{"compound": "NiIr₈", "space_group": "No. 71", "method": "r²SCAN", "mass per unit volume [g/cm³]": 21.23, "nearest-neighbor distance averaged over all atoms [Å]": 2.690, "avg. distance from Ni to its 12 NNs [Å]": 2.699}
{"compound": "rock-salt SnTe", "space_group": "No. 225", "system": "Re at the Sn position, sublattice concentration 1/16", "method": "PBEsol", "remark": "doubtful", "total spin magnetic moment of the cell [Bohr magnetons]": 1.001}
{"compound": "Zn₃Cu₄", "space_group": "No. 148", "method": "r²SCAN", "lattice constant a [Å]": 10.88, "unit-cell parameter c [Å]": 5.033}
{"compound": "LuLiC₂O₆", "space_group": "No. 148", "system": "Ba at the Lu position, sublattice concentration 1/4", "method": "r²SCAN", "substitutional energy [eV]": 4.0}
{"compound": "Ru₂YLaSi₂", "space_group": "No. 99", "method": "SevenNet-0 (machine-learned potential)", "elastic stiffness c44 [GPa]": 21.36, "Poisson's ratio (Voigt–Reuss–Hill average)": 0.311}
{"compound": "GaIn₇P₃As₅", "space_group": "No. 1", "system": "neutral vacancy on the P sublattice (site 1 of 3), 32-atom supercell", "method": "mBEEF", "computed largest energy gap near the Fermi level [eV]": 0.346, "computed energy of the lowest unoccupied state relative to the highest occupied state [eV]": 0.000}
{"compound": "Cu₅ScY₄", "space_group": "No. 123", "system": "(101) slab, 13.3 Å thick", "method": "HSE12s", "work function [eV]": 3.4}
{"compound": "GaTi₅Si₂", "space_group": "No. 140", "system": "neutral vacancy on the Si sublattice, 32-atom supercell", "method": "HSE06", "electronic DOS in a window of about ±0.4 eV centered on the Fermi energy [states/eV per atom]": 0.779}
{"compound": "Th₃N₄", "space_group": "No. 166", "system": "neutral vacancy on the Th sublattice (4-fold site), 28-atom simulation cell, N-rich chemical potentials", "method": "optB88-vdW", "remark": "doubtful: it includes the strain energy of another functional's geometry", "energy of formation [eV]": 6.8}
{"compound": "MoHfO₄", "space_group": "No. 141", "system": "(110) slab, 5.3 Å thick", "method": "PBEsol", "maximum local spin moment [Bohr magnetons]": 1.346}
{"compound": "InSiO₃", "space_group": "No. 162", "system": "(112̄0) slab, 9.5 Å thick", "method": "LDA", "remark": "doubtful: it includes the strain energy of another functional's geometry", "γ_surf [J m-2]": 1.3}
{"compound": "ScSn2Ge", "space_group": "Cmcm", "method": "PBEsol", "electronic DOS in a window of about ±0.4 eV centered on the Fermi energy [states/eV per atom]": 0.454}
{"compound": "gunningite (H₂ZnSO₅)", "system": "neutral vacancy on the S sublattice, 36-atom supercell", "method": "r²SCAN", "average nearest-neighbor outward relaxation at the defect site [Å]": -0.183, "maximum atomic displacement in the host lattice [Å]": 0.238}
{"compound": "SnSi₄C₃Ge₂", "space_group": "No. 156", "system": "neutral Si-on-Ge antisite defect (site 2 of 2), 30-atom supercell", "method": "r²SCAN", "average nearest-neighbor outward relaxation at the defect site [Å]": -0.029, "maximum atomic displacement in the host lattice [Å]": 0.030}
{"compound": "CaPbTe2", "space_group": "P4/mmm", "method": "PBEsol", "modulus of rigidity (Hill average) [GPa]": 23.80, "VRH Young's modulus [GPa]": 60.29, "elastic stiffness c11 [GPa]": 75.36, "elastic stiffness c12 [GPa]": 44.05, "elastic stiffness c13 [GPa]": 9.81, "elastic stiffness c33 [GPa]": 109.8}
{"compound": "La₂GeBr₂", "space_group": "No. 164", "system": "neutral Br interstitial, 35-atom supercell", "method": "TM", "computed largest energy gap near the Fermi level [eV]": 0.416, "computed energy of the lowest unoccupied state relative to the highest occupied state [eV]": 0.000}
{"compound": "orthorhombic ZrSrO₃", "space_group": "No. 62", "system": "Bi at the Zr position, sublattice concentration 1/8", "method": "B3PW91", "remark": "doubtful", "total spin magnetic moment of the cell [Bohr magnetons]": 0.500, "maximum local spin moment [Bohr magnetons]": 0.107}
{"compound": "K2MnCl4Br2", "space_group": "I4/mmm", "system": "(101) surface, 17.0 Å film", "method": "vdW-DF-C09", "magnetization M [μ_B/atom]": 0.3}
{"compound": "Mg5MnPt6", "space_group": "Immm", "system": "(001) surface, 6.2 Å film", "method": "r²SCAN", "magnetization M [μ_B/atom]": 0.4}
{"compound": "Ni₇Pd₅", "space_group": "No. 65", "method": "r²SCAN", "magnetization M [μ_B/atom]": 0.6}
{"compound": "tetragonal YC2", "space_group": "I4/mmm", "system": "W substituting for Y, 1 in 16", "method": "PBEsol", "substitutional energy [eV]": 4.1}
{"compound": "CuBSSe", "space_group": "No. 24", "system": "As at the S position, sublattice concentration 1/8", "method": "PBEsol", "computed largest energy gap near the Fermi level [eV]": 1.204, "computed energy of the lowest unoccupied state relative to the highest occupied state [eV]": 0.000}
{"compound": "Nb₆Ta₂Ti", "space_group": "No. 12", "system": "(001) slab, 10.0 Å thick", "method": "HSE06", "computed Eg [eV]": 0.0}
{"compound": "FeZr₃", "space_group": "No. 63", "system": "Ru at the Fe position, sublattice concentration 1/6", "method": "MS1", "electronic DOS in a window of about ±0.4 eV centered on the Fermi energy [states/eV per atom]": 1.204}